First-principles data

Within PBE, substitutional silver on the palladium site (AgPd) in SrPd<sub>2</sub>As<sub>2</sub> [I4/mmm, no. 139] (10% Ag doping) is found to have a near-Fermi-level density of states (DOS, window half-width ≈ 0.4 eV) of 0.413 states/eV per atom.
Substitutional bromine on the sulfur site (BrS) (next to 2 Mo and 1 Zr) in ZrMoS<sub>4</sub> [Pmma, no. 51] (12.5% Br doping) was studied in LDA, where its near-Fermi-level density of states (DOS, window half-width ≈ 0.4 eV) equals 0.481 states/eV per atom.
NaAu<sub>2</sub> [I4<sub>1</sub>/amd, no. 141] (-0.5% biaxial strain in the (001) plane) was studied in r2SCAN, where its near-Fermi-level density of states (DOS, window half-width ≈ 0.4 eV) equals 0.259 states/eV per atom.
Within PBE, substitutional copper on the nickel site (CuNi) (next to 4 Co, 4 Mn and 4 Ni) in Mn<sub>2</sub>Co<sub>3</sub>Ni<sub>3</sub> [P-4m2, no. 115] (8.33% Cu doping) is found to have a near-Fermi-level density of states (DOS, window half-width ≈ 0.4 eV) of 1.333 states/eV per atom, a DOS spin polarization near E<sub>F</sub> of 4.09 % and a maximum atom-resolved spin moment of 3.005 μ_B.
Within PBE+D3(BJ), the neutral titanium self-interstitial (Ti<sub>i</sub>) in 1T-TiS<sub>2</sub> [P-3m1, no. 164] (supercell size: 27 atoms) is found to have a near-Fermi-level density of states (DOS, window half-width ≈ 0.4 eV) of 0.399 states/eV per atom.
Substitutional hafnium on the titanium site (HfTi) (next to 6 N) in Ti<sub>3</sub>CN<sub>2</sub> [P-3m1, no. 164] (substitution level 1/12) was studied in PBE, where its near-Fermi-level density of states (DOS, window half-width ≈ 0.4 eV) equals 0.372 states/eV per atom.
Within RPBE, Ti3AlC2 [P63/mmc] is found to have a near-Fermi-level density of states (DOS, window half-width ≈ 0.4 eV) of 0.325 states/eV per atom.
Within PBEsol, substitutional copper on the nickel site (CuNi) (site 4 of 5) in Fe<sub>8</sub>CoNi<sub>7</sub> [P2/m, no. 10] (14.3% Cu doping) is found to have a near-Fermi-level density of states (DOS, window half-width ≈ 0.4 eV) of 0.860 states/eV per atom, a DOS spin polarization near E<sub>F</sub> of -27.60 %, a cell spin magnetic moment of 25.24 μ_B and a maximum atom-resolved spin moment of 2.539 μ_B.
Within r2SCAN, TiVFe2 [P4/mmm] (under +1% of biaxial strain in the (001) plane) (remark: doubtful) is found to have a near-Fermi-level density of states (DOS, window half-width ≈ 0.4 eV) of 0.675 states/eV per atom, a DOS spin polarization near E<sub>F</sub> of 33.27 % and a maximum atom-resolved spin moment of 1.536 μ_B.
Pt<sub>2</sub>PdNiSi<sub>4</sub> [Pm, no. 6] was studied in PBEsol, where its near-Fermi-level density of states (DOS, window half-width ≈ 0.4 eV) equals 0.277 states/eV per atom, its Hill-averaged shear modulus G<sub>H</sub> equals 82.17 GPa, its Young's modulus (Voigt–Reuss–Hill average) equals 215.1 GPa and its VRH Poisson's ratio equals 0.309.
WTi3CN [C2] was studied in r2SCAN, where its near-Fermi-level density of states (DOS, window half-width ≈ 0.4 eV) equals 0.447 states/eV per atom.
rutile-type RuO<sub>2</sub> was studied in r2SCAN, where its near-Fermi-level density of states (DOS, window half-width ≈ 0.4 eV) equals 0.566 states/eV per atom.
Sc<sub>3</sub>Hf<sub>3</sub>FeTe<sub>2</sub> [Amm2, no. 38] was studied in r2SCAN, where its near-Fermi-level density of states (DOS, window half-width ≈ 0.4 eV) equals 0.792 states/eV per atom.
Within r2SCAN, a neutral interstitial hydrogen atom (H<sub>i</sub>) in ordered WGe<sub>0.25</sub>Si<sub>1.75</sub> [Amm2, no. 38] (supercell size: 36 atoms) is found to have a near-Fermi-level density of states (DOS, window half-width ≈ 0.4 eV) of 0.132 states/eV per atom.
Within LAK, cubic ZrC is found to have a near-Fermi-level density of states (DOS, window half-width ≈ 0.4 eV) of 0.133 states/eV per atom.
A neutral interstitial oxygen atom (O<sub>i</sub>) in RuTe<sub>2</sub> [Pa-3, no. 205] (supercell size: 24 atoms) was studied in rSCAN, where its near-Fermi-level density of states (DOS, window half-width ≈ 0.4 eV) equals 0.080 states/eV per atom.
Sb substituting for Bi in rhombohedral Bi [R-3m] (6.25% Sb) was studied in r2SCAN (remark: doubtful), where its near-Fermi-level density of states (DOS, window half-width ≈ 0.4 eV) equals 0.131 states/eV per atom.
Within r2SCAN, a neutral tellurium vacancy defect (VTe) (next to 3 Sb and 3 Sc) in ScGeSbTe<sub>4</sub> [R3m, no. 160] (supercell size: 28 atoms) (remark: doubtful) is found to have a near-Fermi-level density of states (DOS, window half-width ≈ 0.4 eV) of 0.239 states/eV per atom.
Within PBE, a neutral copper vacancy defect (VCu) (16-fold site) in cubic LuCu<sub>5</sub> (supercell size: 24 atoms) is found to have a near-Fermi-level density of states (DOS, window half-width ≈ 0.4 eV) of 0.468 states/eV per atom.
Ti<sub>4</sub>C<sub>3</sub> [R-3m, no. 166] was studied in PBEsol, where its near-Fermi-level density of states (DOS, window half-width ≈ 0.4 eV) equals 0.616 states/eV per atom.
Within PBEsol, a neutral Ge vacancy in GeSi3 [R-3m] (32-atom cell) is found to have a near-Fermi-level density of states (DOS, window half-width ≈ 0.4 eV) of 0.496 states/eV per atom.
Within PBEsol, Zr substituting for Ba in BaN2 [C2/c] (25% Zr) is found to have a near-Fermi-level density of states (DOS, window half-width ≈ 0.4 eV) of 0.468 states/eV per atom.
Mo3CrN4 [P-3m1] was studied in PBEsol (remark: doubtful), where its near-Fermi-level density of states (DOS, window half-width ≈ 0.4 eV) equals 0.526 states/eV per atom.
Within LDA, Ta<sub>3</sub>Al<sub>5</sub> [Pmmm, no. 47] (+1.2% biaxial strain in the (010) plane) is found to have a near-Fermi-level density of states (DOS, window half-width ≈ 0.4 eV) of 0.494 states/eV per atom.
A neutral C vacancy in HfZrC2 [R-3m] (28-atom cell) was studied in PBE, where its near-Fermi-level density of states (DOS, window half-width ≈ 0.4 eV) equals 0.190 states/eV per atom.
Within r2SCAN, substitutional oxygen on the nitrogen site (ON) in Nb<sub>2</sub>CN [Imm2, no. 44] (substitution level 1/8) is found to have a near-Fermi-level density of states (DOS, window half-width ≈ 0.4 eV) of 0.446 states/eV per atom.
Cd substituting for Ag in Sr2PtAgAs2 [P-6m2] (1 in 4) was studied in PBEsol (remark: doubtful), where its near-Fermi-level density of states (DOS, window half-width ≈ 0.4 eV) equals 0.266 states/eV per atom.
A neutral interstitial carbon atom (C<sub>i</sub>) in bct Sn [I4/mmm, no. 139] (supercell size: 32 atoms) was studied in PBEsol (remark: doubtful: the k-mesh, or the interpolation on it, may be too coarse), where its near-Fermi-level density of states (DOS, window half-width ≈ 0.4 eV) equals 0.559 states/eV per atom.
Mo substituting for Hf in C15 HfZn2 [Fd-3m] (1 in 8) was studied in r2SCAN, where its near-Fermi-level density of states (DOS, window half-width ≈ 0.4 eV) equals 0.808 states/eV per atom.
Within PBEsol, PbSi<sub>2</sub>C<sub>2</sub>Sn [Cm, no. 8] (remark: doubtful) is found to have a near-Fermi-level density of states (DOS, window half-width ≈ 0.4 eV) of 0.188 states/eV per atom.
Within PBE, Ni substituting for Pt in PtHg4 [Im-3m] (1 in 5) is found to have a near-Fermi-level density of states (DOS, window half-width ≈ 0.4 eV) of 0.113 states/eV per atom.
IrTe<sub>2</sub> [C2/m, no. 12] (+0.75% biaxial strain in the (11-20) plane) was studied in optB88-vdW, where its near-Fermi-level density of states (DOS, window half-width ≈ 0.4 eV) equals 0.576 states/eV per atom.